{"formula": "RuCuZnGa", "sg": "Pmmm", "xc": "r2SCAN", "Ru-site Vzz [×10²¹ V/m²]": -2.28, "η of the EFG at Ru": 0.14, "Ru quadrupolar coupling magnitude [MHz]": 25.3, "highest-frequency Ru NQR line [MHz]": 7.57, "Cu-site Vzz [×10²¹ V/m²]": 5.05, "η of the EFG at Cu": 0.47}
{"formula": "Sc2Ti4O9", "sg": "Cc", "xc": "r2SCAN+U", "dE_g/dP [meV/GPa]": -15.8, "calculated ∂Eg/∂(ln V) [eV]": 3.01, "calculated dE_g^dir/d ln V [eV]": 2.92, "relative change in magnetic moment per unit volumetric strain, (dM/M)/(dV/V)": 0.49, "bulk modulus under hydrostatic loading [GPa]": 191}
{"formula": "RbBa2ReN4", "sg": "Pmn21", "xc": "r2SCAN", "electron effective mass m* [m0]": 0.91}
{"formula": "Rb3SrZn2F9", "sg": "P-3m1", "xc": "r2SCAN+SOC", "r2SCAN band gap with spin-orbit coupling [eV]": 5.44}
{"formula": "Y3PdZn3Ge2", "sg": "P-62m", "xc": "r2SCAN", "free-carrier plasma frequency [eV]": 2.76, "r.m.s. Fermi speed [×10⁵ m/s]": 4.00, "bulk resistivity × electron mean free path [×10⁻¹⁶ Ω m²]": 29.0, "smallest principal plasma frequency [eV]": 2.43, "largest principal plasma frequency [eV]": 3.31, "ρ × λ (best axis) [×10⁻¹⁶ Ω m²]": 20.2}
{"formula": "L21 Fe2VGa", "xc": "r2SCAN", "maximum sphere-projected spin moment [μB]": 2.19}
{"formula": "TiPd3Pt6", "sg": "P2_1/m", "xc": "r2SCAN", "electronic density of states N(EF) with SO coupling [per eV per atom]": 1.00}
{"formula": "RaSrMgSb2", "sg": "Cmc2_1", "xc": "r2SCAN+rVV10", "nearest-neighbour bond length d(Mg–Sb) [Å]": 2.88, "nearest-neighbour bond length d(Sr–Sb) [Å]": 3.29, "nearest-neighbour bond length d(Ra–Sb) [Å]": 3.61}